First-principles data

At the DFT (LDA) level, a neutral Se antisite on the As site (Se(As)) (6-fold site) in a sheet of As2Se3 (30-atom cell) shows a height between the outermost atoms of 5.609 Å, a mean outward shift of the defect site's first shell of neighbours of 0.011 Å and a largest shift of a host atom of 0.076 Å.

According to DFT-PBEsol, a neutral missing In atom (V(In)) (4-fold site) in a sheet of GaIn2Se4 (28-atom cell) has a height between the outermost atoms of 9.885 Å, a mean outward shift of the defect site's first shell of neighbours of -0.425 Å and a largest shift of a host atom of 0.681 Å.

At the DFT (LDA) level, a neutral missing Sb atom (V(Sb)) in a sheet of BiSbTe3 (20-atom cell) shows a height between the outermost atoms of 7.402 Å, a mean outward shift of the defect site's first shell of neighbours of -0.472 Å and a largest shift of a host atom of 2.444 Å.

At the DFT-PBEsol level, a Sb-for-Ge substitution (Sb(Ge)) in a sheet of GeS (25% Sb) shows a height between the outermost atoms of 2.509 Å, a mean distance from the doped site to its 3 nearest neighbours of 2.663 Å and a change in area per atom of 5.287 %.

According to DFT-PBE, a neutral missing S atom (V(S)) in a sheet of MoSSe (36-atom cell) has a height between the outermost atoms of 3.295 Å, a mean outward shift of the defect site's first shell of neighbours of -0.002 Å and a largest shift of a host atom of 0.076 Å.

According to DFT-r2SCAN, a neutral Bi antisite on the Te site (Bi(Te)) (site 4 of 4) in a sheet of InBi2SbS2Te4 (20-atom cell) has a height between the outermost atoms of 7.078 Å, a mean outward shift of the defect site's first shell of neighbours of -0.044 Å and a largest shift of a host atom of 0.073 Å.

At the DFT-PBE level, a neutral Ga vacancy in a sheet of GaS (36-atom cell) shows a height between the outermost atoms of 4.703 Å, a mean outward shift of the defect site's first shell of neighbours of 0.111 Å and a largest shift of a host atom of 0.792 Å.

At the DFT-PBEsol level, a neutral Ge vacancy in a sheet of GeSc2SeTe3 (28-atom cell) shows a height between the outermost atoms of 10.55 Å, a mean outward shift of the defect site's first shell of neighbours of -0.120 Å and a largest shift of a host atom of 0.199 Å.

At the DFT-PBE level, a neutral missing Te atom (V(Te)) (next to 2 Bi and 1 Sb) in a sheet of BiSbSeTe2 (20-atom cell) shows a height between the outermost atoms of 7.170 Å, a mean outward shift of the defect site's first shell of neighbours of -0.095 Å and a largest shift of a host atom of 0.289 Å.

At the DFT-r2SCAN level, a neutral Ga vacancy (site 3 of 4) in a sheet of In2Ga4SeS5 (36-atom cell) shows a height between the outermost atoms of 5.388 Å, a mean outward shift of the defect site's first shell of neighbours of -0.665 Å and a largest shift of a host atom of 1.167 Å.

According to DFT-PBEsol, a P-for-S substitution (P(S)) (next to 1 Nb and 2 W) in a sheet of WNbS4 (12.5% P) has a height between the outermost atoms of 3.142 Å, a mean distance from the doped site to its 3 nearest neighbours of 2.426 Å and a change in area per atom of 0.252 %.

At the DFT-PBEsol level, an Al-for-Ge substitution (Al(Ge)) (next to 2 S and 1 Se) in a sheet of Ge2SSe (12.5% Al) shows a height between the outermost atoms of 2.907 Å, a mean distance from the doped site to its 3 nearest neighbours of 2.415 Å and a change in area per atom of -0.736 %.

At the DFT-PBEsol level, a neutral missing Te atom (V(Te)) in a sheet of MoSeTe (36-atom cell) shows a height between the outermost atoms of 3.658 Å, a mean outward shift of the defect site's first shell of neighbours of -0.060 Å and a largest shift of a host atom of 0.157 Å.

According to DFT-PBE, a slab model of the (110) surface of Fe (about 10 Å thick) (remark: doubtful) has a height between the outermost atoms of 8.082 Å.

According to DFT-PBE, a neutral Sb antisite on the Te site (Sb(Te)) (next to 3 Ge and 3 Sb) in a sheet of GeSb2Te4 (28-atom cell) has a height between the outermost atoms of 11.15 Å, a mean outward shift of the defect site's first shell of neighbours of -0.058 Å and a largest shift of a host atom of 0.163 Å.

According to DFT-PBE, a neutral S vacancy (next to 4 Bi and 2 Sb) in a sheet of Bi3SbS3Te3 (20-atom cell) has a height between the outermost atoms of 7.175 Å, a mean outward shift of the defect site's first shell of neighbours of -0.082 Å and a largest shift of a host atom of 0.419 Å.

At the DFT-r2SCAN level, a neutral Al-on-Cl antisite in a sheet of AlCl3 (aluminium chloride) (32-atom supercell) shows a height between the outermost atoms of 2.827 Å, a mean outward shift of the defect site's first shell of neighbours of 0.154 Å and a largest shift of a host atom of 0.414 Å.

According to DFT-PBEsol, a neutral missing Zr atom (V(Zr)) in a sheet of TaZrS4 (36-atom cell) has a height between the outermost atoms of 3.024 Å, a mean outward shift of the defect site's first shell of neighbours of -0.015 Å and a largest shift of a host atom of 0.129 Å.

At the DFT-PBEsol level, a Br-for-S substitution (Br(S)) in a sheet of TiHfS2Se2 (under -1.6% of biaxial strain in its plane, 25% Br) shows a height between the outermost atoms of 3.286 Å, a mean distance from the doped site to its 3 nearest neighbours of 2.700 Å and a change in area per atom of 0.000 %.

According to rev-vdW-DF2, a neutral Se antisite on the Ge site (Se(Ge)) in a sheet of GeBiSbSe4 (28-atom cell) has a height between the outermost atoms of 10.66 Å, a mean outward shift of the defect site's first shell of neighbours of 0.271 Å and a largest shift of a host atom of 0.283 Å.

According to DFT-PBE, a neutral S antisite on the Mo site (S(Mo)) in a sheet of MoS2 (36-atom cell) has a height between the outermost atoms of 3.150 Å, a mean outward shift of the defect site's first shell of neighbours of 0.069 Å and a largest shift of a host atom of 0.104 Å.

At the DFT (LDA) level, an Au-for-Fe substitution (Au(Fe)) in a sheet of FeS (12.5% Au) shows a height between the outermost atoms of 2.462 Å, a mean distance from the doped site to its 4 nearest neighbours of 2.381 Å and a change in area per atom of 3.738 %.

According to DFT-PBE, a neutral missing Te atom (V(Te)) in a sheet of MoTe2 (36-atom cell) has a height between the outermost atoms of 3.809 Å, a mean outward shift of the defect site's first shell of neighbours of -0.060 Å and a largest shift of a host atom of 0.164 Å.

According to DFT-r2SCAN, a N-for-C substitution (N(C)) in a sheet of YCI (12.5% N) has a height between the outermost atoms of 6.967 Å, a mean distance from the doped site to its nearest neighbour of 1.352 Å and a change in area per atom of 0.463 %.

At the r²SCAN+rVV10 level, a two-dimensional crystal of r-BN (4 layers) (remark: doubtful) shows a height between the outermost atoms of 9.823 Å.

At the DFT-PBEsol level, an As-for-Te substitution (As(Te)) in a sheet of HfSeTe (14.3% As) shows a height between the outermost atoms of 3.402 Å, a mean distance from the doped site to its 3 nearest neighbours of 2.631 Å and a change in area per atom of -1.355 %.

At the DFT-PBEsol level, a Sb-for-S substitution (Sb(S)) in a sheet of In2SeS (11.1% Sb) shows a height between the outermost atoms of 5.616 Å, a mean distance from the doped site to its 3 nearest neighbours of 2.748 Å and a change in area per atom of 2.434 %.

According to DFT-PBE, a neutral missing Se atom (V(Se)) in a sheet of PtSe2 (36-atom cell) has a height between the outermost atoms of 2.645 Å, a mean outward shift of the defect site's first shell of neighbours of -0.012 Å and a largest shift of a host atom of 0.068 Å.

According to DFT-r2SCAN, a neutral S antisite on the Mo site (S(Mo)) in a sheet of W2MoS6 (36-atom cell) has a height between the outermost atoms of 3.137 Å, a mean outward shift of the defect site's first shell of neighbours of 0.063 Å and a largest shift of a host atom of 0.102 Å.

According to DFT-PBEsol, a F-for-O substitution (F(O)) in a sheet of SnO (12.5% F) has a height between the outermost atoms of 2.452 Å, a mean distance from the doped site to its 4 nearest neighbours of 2.381 Å and a change in area per atom of -0.382 %.

At the rev-vdW-DF2 level, a neutral Se vacancy (site 3 of 4) in a sheet of GeSb2Se4 (28-atom cell) shows a height between the outermost atoms of 10.45 Å, a mean outward shift of the defect site's first shell of neighbours of -0.153 Å and a largest shift of a host atom of 0.335 Å.

According to DFT-PBEsol, a Sb-for-Ge substitution (Sb(Ge)) in a sheet of GeTiO3 (16.7% Sb) has a height between the outermost atoms of 4.178 Å, a mean distance from the doped site to its 3 nearest neighbours of 1.978 Å and a change in area per atom of 0.234 %.